1. (20-21)-oriented Hf6PtAl2 surface [P-62m]: r2SCAN E_surf 2.05 J/m^2
2. (101)-oriented SrZrO3 surface [Cmcm]: r2SCAN E_surf 1.32 J/m^2
3. (11-21)-oriented Y2Ge surface [P-62m]: r2SCAN+rVV10 E_surf 1.27 J/m^2
4. Hf4CN [P-3m1], (01-12) surface: r2SCAN E_surf 1.81 J/m^2
5. (011)-oriented HoFeCo surface [Imma]: r2SCAN E_surf 1.70 J/m^2
6. Rh4SnSb12 [Im-3], (100) surface: r2SCAN E_surf 0.64 J/m^2
7. (102)-oriented La2CuInS5 surface [Pnma]: r2SCAN E_surf 0.76 J/m^2
8. (101)-oriented SrMgPt surface [Pnma]: r2SCAN E_surf 0.69 J/m^2
9. (301)-oriented K2ZnGeTe4 surface [I-42m]: r2SCAN E_surf 0.28 J/m^2
10. (211)-oriented ordered Hf0.5Zr0.5W2 surface [F-43m]: r2SCAN E_surf 3.28 J/m^2
11. (211)-oriented Ba2YCu2CoO7 surface [Ima2]: r2SCAN E_surf 1.02 J/m^2
12. Y2GaTe [R-3m], (10-11) surface: r2SCAN E_surf 0.62 J/m^2
13. (211)-oriented YPt2Si surface [Pnma]: r2SCAN E_surf 1.42 J/m^2
14. (010)-oriented Cu2ZnSiTe3S surface [Cm]: r2SCAN+rVV10 E_surf 0.65 J/m^2
15. Zr6FeTe2 [P-62m], (11-20) surface: r2SCAN E_surf 1.30 J/m^2
16. (211)-oriented chalcopyrite BeGeP2 surface: r2SCAN E_surf 1.22 J/m^2
17. (11-3)-oriented double perovskite Y2NiMnO6 surface: r2SCAN+U E_surf 1.57 J/m^2
18. (210)-oriented CuAu-ordered Ga0.5Al0.5As surface [P-4m2]: r2SCAN E_surf 0.99 J/m^2
19. (101)-oriented alpha-Nb2C surface [Pnma]: r2SCAN E_surf 2.89 J/m^2
20. (210)-oriented ordered CaTe0.25S0.75 surface [Pm-3m]: r2SCAN E_surf 0.61 J/m^2
21. CsSc(SO4)2 [P-3m1], (0001) surface: r2SCAN+rVV10 E_surf 0.32 J/m^2
22. (13-2)-oriented Tl4GeS4 surface [Cc]: r2SCAN+rVV10 E_surf 0.28 J/m^2
23. (10-14)-oriented Na3NdBr6 surface [R-3]: r2SCAN+rVV10 E_surf 0.24 J/m^2
24. (100)-oriented CsAg3Te3 surface [C2/m]: r2SCAN (remark: perhaps lowered by a distortion) E_surf 0.19 J/m^2
25. (10-13)-oriented Mn2Fe3Al4 surface [P-3m1]: r2SCAN E_surf 1.71 J/m^2
26. Pb3Mn5V2O16 [P-3m1], (11-20) surface: r2SCAN+U E_surf 1.06 J/m^2
27. (310)-oriented Sc4TaN5 surface [I4/m]: r2SCAN E_surf 1.49 J/m^2
28. chalcopyrite CuGaS2 [I-42d], (101) surface: r2SCAN+rVV10 E_surf 0.75 J/m^2
29. (110)-oriented Zn2TiON2 surface [Cmc21]: r2SCAN E_surf 1.56 J/m^2
30. Mg3MoN4 [Pmn21], (230) surface: r2SCAN E_surf 1.33 J/m^2
31. Ba4Ce2In2O11 [Pm], (121) surface: r2SCAN (remark: may be polar) E_surf 0.88 J/m^2
32. (010)-oriented Y2W2O9 surface [P21/c]: r2SCAN E_surf 0.92 J/m^2